Crystal	Symmetry	Method	Result
NaBaBiHfO6	F-43m	HSE06 hybrid DFT	calculated Eg 3.1 eV
Li2SrMnCl6	R3	r²SCAN+U	number of electrons in occupied 3d states per Mn atom 5.2; mean energy of the filled manganese 3d states measured from the valence band edge -2.52 eV; number of electrons in occupied 3p states per Cl atom 5.7; mean energy of the filled chlorine 3p states measured from the valence band edge -1.87 eV